Simulation summary

Task: estimate the HSEsol result for Te-site Bi (site 2 of 3) in Cd2 Se1 Te3 Zn2 (P3m1, no. 156) (1 in 12).
Answer: theoretical gap between filled and empty levels 0.000 eV

Task: estimate the DFT (PBEsol) result for a neutral vacant Al site (next to 4 Sb) in Al5 As1 P1 Sb3 (R3m, no. 160) (40-atom cell).
Answer: theoretical gap between filled and empty levels 0.000 eV

Q: What does M05-2X give for In-site Cd in In1 N4 Sc1 Y2 (Pmm2, no. 25) (1 in 4)?
A: The theoretical gap between filled and empty levels is 0.000 eV.

Q: What does r²SCAN+SOC give for Cl-site Te (site 2 of 2) in Cl3 Cs2 I3 Zr1 (Fmm2, no. 42) (16.7% Te)?
A: The theoretical gap between filled and empty levels is 0.537 eV.

Q: What does r2SCAN meta-GGA give for Bi-site Pb in trirutile-type MgBi2O6 (6.25% Pb) (remark: doubtful: the moment doesn't fit the electron count, so bands are partly filled on this k-mesh)?
A: The theoretical gap between filled and empty levels is 0.000 eV.

Q: What does r2SCAN meta-GGA give for N substituting for O (site 2 of 2) in LaAuOS (P21) (1 in 8)?
A: The theoretical gap between filled and empty levels is 0.000 eV.

Task: estimate the DFT-LDA result for a neutral vacant S site (next to 3 Zr) in Hf1 S1 Se3 Zr1 (P3m1, no. 156) (48-atom cell).
Answer: theoretical gap between filled and empty levels 0.000 eV

Task: estimate the LDA+U result for Se5 Ti1 (Cmcm, no. 63) (remark: doubtful: the k-points may have missed a band edge, or a crossing of bands).
Answer: theoretical gap between filled and empty levels 0.177 eV